Simulation summary

Mg5ZnGa4 [P4/mmm]
functional: r²SCAN
lattice constant a: 3.288 Å
lattice constant c: 16.99 Å
density: 4.211 g/cm³
mean distance to the nearest neighbour: 2.872 Å
shortest distance between two atoms: 2.840 Å

TiGeN2O [Cc], Ga substituting for Ge, 1 in 6
functional: GGA-PBEsol
remark: doubtful: the moment doesn't fit the electron count, so bands are partly filled on this k-mesh
net spin moment of the cell: 0.778 μB
largest spin moment on one atom: 0.099 μB

(100)-oriented Cs2PdTe2 surface [Immm], 8.1 Å thin film
functional: r2SCAN+rVV10
ionization energy: 2.66 eV

(010)-oriented Hf2Ta3Si4 surface [P21/c], 10.2 Å thin film
functional: v2-sregTM
work function: 3.79 eV

CeAgGe [P63mc], (11-20) surface, 9.0 Å film
functional: mBEEF
remark: doubtful
net magnetic moment: 0.35 μB/atom

TaRh2Al [P4/mmm], (110) surface, 10.2 Å film
functional: HSE
theoretical band gap: 0.00 eV

alpha-quartz germanium oxide [P3121], Pt substituting for Ge (Pt_Ge), 1 in every 9 substituted
functional: PET-OMat-S (machine-learned potential)
substitution energy: 6.43 eV

CsYIn2Cl6 [R3], neutral vacant In site (Vac_In) (site 1 of 2), 30-atom host supercell
functional: GGA-PBEsol
remark: doubtful: the moment doesn't fit the electron count, so bands are partly filled on this k-mesh
net spin moment of the cell: 0.778 μB
largest spin moment on one atom: 0.283 μB

(100)-oriented Sn4PSe3 surface [I4/mmm], 11.6 Å thin film
functional: HSE
theoretical band gap: 0.00 eV

LiCu3Cl4 [I-42m]
functional: PET-OMAD-S (machine-learned potential)
elastic constant C44: 13.75 GPa
highest zone-centre vibration of the computed cell: 337.0 cm⁻¹
Poisson's ratio (Hill average): 0.407
longitudinal speed of sound in a polycrystal: 3.994 km/s
transverse speed of sound in a polycrystal: 1.580 km/s
elastic Debye temperature: 200.3 K

Ga5N2As2Sb [R3m], Si substituting for As (Si_As) (site 1 of 2), 1 in every 8 substituted
functional: PET-OMat-S (machine-learned potential)
substitution energy: 0.97 eV

(100)-oriented Ca4Sb2N surface [I4/mmm], 4.7 Å thin film
functional: PET-OMAD-S (machine-learned potential)
surface energy: 0.68 J/m2

CdHgSeTe [P-4m2], I substituting for Te (next to 4 Hg), 1 in 8
functional: HSE
theoretical widest gap near the Fermi level: 0.443 eV
theoretical gap between filled and empty levels: 0.000 eV

(010)-oriented NaCdAs surface [Pnma], 8.9 Å thin film
functional: HISS
theoretical smallest direct gap: 0.909 eV

LaScP [I4/mmm]
functional: rev-vdW-DF2
density of states within about 0.2 eV of the Fermi level: 1.287 states/eV per atom

SrCaNI [R-3m]
functional: HSE
theoretical smallest direct gap: 3.179 eV

Co2NiCuAl4 [Amm2], Ga substituting for Al (site 1 of 2), 1 in 16
functional: HSE
density of states within about 0.4 eV of the Fermi level: 0.254 states/eV per atom

NaCeSe2 [R-3m]
functional: r²SCAN
largest spin moment on one atom: 0.991 μB

MnCoB2 [Pmc21], Cr substituting for Mn, 25% Cr
functional: GGA-PBEsol
density of states within about 0.4 eV of the Fermi level: 0.867 states/eV per atom
spin polarisation near the Fermi level: -5.43 %
net spin moment of the cell: 4.244 μB
largest spin moment on one atom: 1.285 μB

(010)-oriented YHOSe surface [P21/m], 11.8 Å thin film
functional: r²SCAN
electron affinity: 2.27 eV

(111)-oriented Ca2Rh surface [Fm-3m], 11.8 Å thin film
functional: MS0
remark: doubtful: it includes the strain energy of another functional's geometry
surface energy: 0.54 J/m2

(110)-oriented MnPt3Cu surface [Cmcm], 7.6 Å thin film
functional: AM05
remark: not the ground state
density of states within about 0.2 eV of the Fermi level: 0.848 states/eV per atom
spin polarisation near the Fermi level: 20.00 %
largest spin moment on one atom: 4.214 μB

(010)-oriented Ca6PdAu5 surface [Cmmm], 7.5 Å thin film
functional: TM
work function: 2.97 eV

Mg2Cd2STe3 [P1], Bi substituting for Te (Bi_Te) (next to 3 Cd and 1 Mg), 1 in every 12 substituted
functional: LC-ωPBE
theoretical gap between filled and empty levels: 5.124 eV
net spin moment of the cell: 1 μB
largest spin moment on one atom: 0.329 μB

In2Ga2SSe3 [P3m1]
functional: rVV10
lattice constant a: 3.929 Å
lattice constant c: 32.78 Å

Ti2Pt9In [P4/mmm]
functional: HSE
density of states within about 0.4 eV of the Fermi level: 0.316 states/eV per atom

(10-10)-oriented Zr2Ge surface [P-62m], 12.8 Å thin film
functional: GGA-PBEsol
theoretical band gap: 0.00 eV

Zr3NbC2N2 [P-6m2]
functional: GGA-PBEsol
density of states within about 0.4 eV of the Fermi level: 0.308 states/eV per atom

LaCuGa [P-62m]
functional: GGA-PBEsol
formation energy: -0.43 eV/atom

Zr2Pd2InSb [I-42d]
functional: PET-OMAD-S (machine-learned potential)
elastic constant C44: 56.88 GPa
Poisson's ratio (Hill average): 0.315
longitudinal speed of sound in a polycrystal: 4.772 km/s
transverse speed of sound in a polycrystal: 2.479 km/s
elastic Debye temperature: 299.8 K

TiMnCoGe [F-43m], neutral Ge on the Co site (Ge_Co), 32-atom host supercell
functional: GGA-PBEsol
remark: doubtful
net spin moment of the cell: 0.963 μB
largest spin moment on one atom: 0.143 μB

Nb2NiAl3 [P63/mmc]
functional: GGA-PBEsol
remark: doubtful: the average over energy may be far from the value at the Fermi level itself, and can even change the other way
density of states within about 0.4 eV of the Fermi level: 0.486 states/eV per atom